DFT results

Calculations on gaseous In(NHMe)⁻ (doublet, anion of: (methylamido)indium) with ωB97X-D3(BJ) (remark: more diffuse functions might bind the anion more) yield a zero-point energy of 1.406 eV, a min. harmonic vib. freq. of 113 cm-1 and a highest harmonic frequency ω_max of 3574 cm-1.
With ωB97X-D3(BJ), we obtain for gaseous i-C3F7CN⁻ (doublet, much stretched, anion of: heptafluoroisobutyronitrile) a zero-point energy of 1.219 eV.
Calculations on gaseous ZnCl(OCH2CF3)⁺ (doublet, cation of: chloro(2,2,2-trifluoroethoxo)zinc) with ωB97X-D3(BJ) yield a zero-point energy of 1.252 eV.
With ωB97X-D3(BJ), we obtain for gaseous Ir(NO)⁻ (doublet, anion of: nitrosyliridium) a zero-point energy of 0.167 eV.
With ωB97X-D3(BJ), we obtain for gaseous GeMeBr⁺ (doublet, cation of: bromo(methyl)germanium) a zero-point energy of 0.997 eV, a min. harmonic vib. freq. of 79 cm-1 and a highest harmonic frequency ω_max of 3211 cm-1.
Calculations on gaseous SnH2Br2⁻ (doublet, anion of: dibromodihydridotin) with ωB97X-D3(BJ) yield a zero-point energy of 0.379 eV, a min. harmonic vib. freq. of 58 cm-1 and a highest harmonic frequency ω_max of 1850 cm-1.
Calculations on gaseous SiH(NH2)⁺ (doublet, cation of: amidohydridosilicon) with ωB97X-D3(BJ) yield a zero-point energy of 0.907 eV, a min. harmonic vib. freq. of 538 cm-1 and a highest harmonic frequency ω_max of 3620 cm-1.
With ωB97X-D3(BJ), we obtain for gaseous ScBr2(NH2)⁺ (doublet, cation of: amidodibromoscandium) a zero-point energy of 0.702 eV, a min. harmonic vib. freq. of 33 cm-1 and a highest harmonic frequency ω_max of 3539 cm-1.
Calculations on gaseous SiMe(NH2)2⁺ (singlet, cation of: diamido(methyl)silicon) with ωB97X-D3(BJ) yield a zero-point energy of 2.484 eV.
With ωB97X-D3(BJ), we obtain for gaseous TeO2(OH)⁺ (singlet, rearranged, cation of: hydroxodioxotellurium) a zero-point energy of 0.528 eV, a min. harmonic vib. freq. of 233 cm-1 and a highest harmonic frequency ω_max of 3730 cm-1.
With ωB97X-D3(BJ), we obtain for gaseous MnCp(NH2)⁻ (quintet, anion of: amido(cyclopentadienyl)manganese) a zero-point energy of 2.867 eV.
With ωB97X-D3(BJ), we obtain for gaseous SiF3(NMe2) (name: (dimethylamino)trifluorosilane) a zero-point energy of 2.538 eV.
Calculations on gaseous GaCpCl2 (name: dichloro(cyclopentadienyl)gallium) with ωB97X-D3(BJ) yield a zero-point energy of 2.360 eV.
With ωB97X-D3(BJ), we obtain for gaseous CCl3Br⁺ (doublet, in loosely held pieces, cation of: bromotrichloromethane) a zero-point energy of 0.240 eV, a min. harmonic vib. freq. of 44 cm-1 and a highest harmonic frequency ω_max of 1024 cm-1.
Calculations on gaseous Ti(OEt)2⁺ (doublet, cation of: diethoxotitanium) with ωB97X-D3(BJ) yield a zero-point energy of 3.854 eV.
Calculations on gaseous AlH(nBu)⁺ (singlet, cation of: butylhydridoaluminium) with ωB97X-D3(BJ) yield a zero-point energy of 3.535 eV.
Calculations on gaseous B(vinyl) (name: vinylboron) with ωB97X-D3(BJ) yield a zero-point energy of 1.159 eV, a min. harmonic vib. freq. of 236 cm-1 and a highest harmonic frequency ω_max of 3226 cm-1.
Calculations on gaseous NbS2⁺ (singlet, cation of: niobium disulfide) with ωB97X-D3(BJ) yield a zero-point energy of 0.092 eV.
Calculations on gaseous AlMe(SiMe3)⁺ (singlet, cation of: methyl(trimethylsilyl)aluminium) with ωB97X-D3(BJ) yield a zero-point energy of 4.026 eV.
With ωB97X-D3(BJ), we obtain for gaseous IrO2I2⁻ (singlet, anion of: diiododioxoiridium) a zero-point energy of 0.194 eV, a min. harmonic vib. freq. of 43 cm-1 and a highest harmonic frequency ω_max of 1078 cm-1.
With ωB97X-D3(BJ), we obtain for gaseous SnMe3(SiCl3)⁺ (doublet, cation of: trimethyl(trichlorosilyl)tin) a zero-point energy of 3.130 eV.
With ωB97X-D3(BJ), we obtain for gaseous c-C3F6O⁻ (doublet, rearranged, anion of: hexafluoropropylene oxide) a zero-point energy of 0.958 eV.
Calculations on gaseous Ir(allyl)(CO)2⁻ (doublet, anion of: (allyl)dicarbonyliridium) with ωB97X-D3(BJ) yield a zero-point energy of 2.341 eV.
Calculations on gaseous Zr(SiMe3)Cl3 (name: trichloro(trimethylsilyl)zirconium) with ωB97X-D3(BJ) yield a zero-point energy of 3.143 eV.